First-principles data

- the reaction AlH(Me-amd)* → AlH* + Me-amd* on Ru(0001), Me-amd: N,N'-dimethylacetamidinate: optB88-vdW//rev-vdW-DF2 (remark: the same calculation in rev-vdW-DF2 missed its lab check) energy barrier for the surface reaction from the adsorbed initial state 0.66 eV
- Si dangling bond with mixed back-bonding (two C, one N) near nitrided-SiO2-covered 4H-SiC(11-20), 0.6 Å into the 4H-SiC from interface 1, total charge 0, reaction: Si• + H2O → Si-OH + H: HISS (remark: one path at one site in one model; an end point may not be fully relaxed; not checked against measurements) E_FS − E_IS 0.02 eV
- the (103)[010] symmetric tilt grain boundary in C11b MoSi2: r²SCAN min. Mo-Mo interatomic distance, d_min 3.19 Å, d_min(Mo-Si) 2.57 Å, min. Si-Si interatomic distance, d_min 2.57 Å
- Si-doped monoclinic Hf0.5Zr0.5O2 (P21/c) with 6.25% of cation sites doped and uncompensated O vacancies on 1.56% of O sites, cell and ions relaxed to zero stress, single Hf15Zr15Si2O63 SQS cell: r2SCAN+rVV10 (remark: not checked against measurements) min(a_pc, b_pc, c_pc) 5.108 Å, b_pc (a_pc ≤ b_pc ≤ c_pc) 5.117 Å, longest cell edge in the pseudocubic setting 5.338 Å